Simulation summary

PET-OMat-S (machine-learned potential) gives ordered Zr$_{0.5}$Ti$_{0.5}$Si$_{2}$ (space group Pmma, #51) a V/N of 15.6 Å^3/atom. Stillinger-Weber (force field) predicts that Cd$_{2}$Zn$_{2}$Hg$_{2}$S$_{3}$Se$_{3}$ (space group Cm, #8) has a V/N of 24.6 Å^3/atom. HISS gives ordered Ba$_{0.5}$Sr$_{0.5}$RuTeO$_{6}$ (space group C2, #5) a V/N of 14.5 Å^3/atom. r2SCAN+rVV10 predicts that TiFeH (space group Pmma, #51) (remark: doubtful: the cells may be in different spin or electronic states, so their differences needn't come from the stated change) has a V/N of 9.2 Å^3/atom.